DFT results

- Ga2AsP(100) [P-4m2] [zincblende (110)] deposited on AgScO2(01-12) [R-3m]: r2SCAN+rVV10 work of separation 0.88 J m-2, d_min (film–substrate) 1.63 Å, interface dipole 1.20 eV
- Y0.6Be0.4O1.3 on a 4H-SiC substrate: r2SCAN with hybrid band edges (remark: a learned potential made the glass) valence-edge offset (hole barrier) 2.314 eV
- substitutional As on the Si site at the TiSi(010)/Si(110) interface, at a coverage of 1.59 × 10¹⁴ atoms cm⁻²: HSE06 (remark: an idealized interface; the same calculation in r2SCAN failed its lab check) ΔSBH for electrons (doped − undoped) 0.04 eV
- Ba2ZnSb2(010) [Ibam] deposited on Ca4P2O(001) [I4/mmm]: r2SCAN+rVV10 work of separation 0.55 J m-2, d_min (film–substrate) 3.27 Å, interface dipole -0.06 eV
- Y2C3(100) [I-43d] deposited on Pd(100) [Fm-3m]: r2SCAN+rVV10 work of separation 3.49 J m-2, d_min (film–substrate) 2.06 Å, contact potential -2.25 eV
- PtSe2/ZnPS3 vdW heterojunction: r2SCAN+rVV10 with HSE06 band edges CBO (top layer − the bottom layer) -0.711 eV
- NdTe(100) [Fm-3m] deposited on ZrC(100) [Fm-3m]: r2SCAN+rVV10 work of separation 1.08 J m-2, d_min (film–substrate) 2.54 Å, contact potential -0.93 eV
- SiO2(01-11) [P3_221]/SrTe(100) [Fm-3m] junction: r2SCAN+rVV10 with HSE06 band edges VBO (film − the substrate) -3.97 eV, CBO (film − the substrate) 1.70 eV